| crystal | space group | case | method | remark | result |
|---|---|---|---|---|---|
| WZnAl2(100) | I-4m2, No. 119 | 5.5 Å thin film | HSEsol | doubtful: it includes the strain energy of another functional's geometry | surface formation energy 2.63 J/m² |
| Pb7S2Se2Te3 | C2/m, No. 12 | Li_{i}×, 42-atom supercell | PBEsol | - | calculated largest energy gap near the Fermi level 0.310 eV; calculated HOMO-LUMO energy gap ΔE_HL 0.000 eV |
| Ni9CuSi2 | P4/mmm | neutral Cu vacancy, 48-atom cell, from the pure elements | r2SCAN | doubtful | defect formation enthalpy ΔH_f 1.45 eV |
| Nb2Si3C5 | P3m1, No. 156 | N_{C} (site 3 of 5), 1 in every 20 substituted | rev-vdW-DF2 | - | mean density of states in a window of roughly ±0.4 eV centred on E_F 0.335 states/eV per atom |
| ilmenite-type CoMnO3 | - | Li_{i}×, 40-atom supercell | HLE16 | - | total spin magnetic moment of the cell 0.999 μB; maximum local spin moment 3.767 μB |
| Ca2SnGeSe4 | P2/m, No. 10 | V_{Se}× (next to 3 Ca, 1 Ge and 2 Sn), 32-atom cell, chemical potentials of the pure elements | r2SCAN | - | defect formation enthalpy ΔH_f 2.88 eV |
| YHfNi2Al4(010) | Amm2, No. 38 | 10.1 Å thin film | HSE06 | - | calculated band gap 0.00 eV |
| ordered Ta0.75Nb0.25Zn3 | P-6m2, No. 187 | - | r2SCAN | - | mean density of states in a window of roughly ±0.4 eV centred on E_F 0.502 states/eV per atom; mixing enthalpy with respect to P-6m2 TaZn3 and P-6m2 NbZn3 1.787 meV/atom |
| CoNi3Al4 | Pmmm, No. 47 | Cd_{Al} (next to 4 Co and 4 Ni), 1 in every 16 substituted | PBEsol | - | a 2.831 Å; cell length b 4.087 Å; cell parameter along the c axis 8.164 Å; average distance from the impurity site to the 8 nearest atoms 2.570 Å; change in average atomic volume 1.672 % |
| ordered Ta0.25Nb1.75N | P3m1, No. 156 | Nb_{Ta}×, 48-atom supercell | r2SCAN | - | mean density of states in a window of roughly ±0.4 eV centred on E_F 0.422 states/eV per atom |
| In3Ga3As5Sb | Pmm2 | Zn substituting for In (next to 4 As), 1 in 6 | r2SCAN+rVV10 | doubtful | ΔE_sub 0.48 eV |
| TiV2Ir(110) | F-43m, No. 216 | 6.4 Å thin film | r2SCAN+D3(BJ)-ATM+SOC | - | calculated band gap 0.00 eV |
| hafnium germanate(010) | P2_12_12, No. 18 | 10.0 Å thin film | sX-LDA | - | valence band maximum below the vacuum level 7.93 eV |
| YHfSb(100) | P4/nmm, No. 129 | 8.5 Å thin film | HSE06 | - | calculated band gap 0.00 eV |
| KMnVF6 | P312 | (11-20) surface, 5.5 Å film | WC | doubtful: it includes the strain energy of another functional's geometry | surface formation energy 0.46 J/m² |
| Pb4CdS5 | I4/m, No. 87 | - | LDA | - | direction-averaged hole mass m_h (harmonic mean) 0.347 m_e |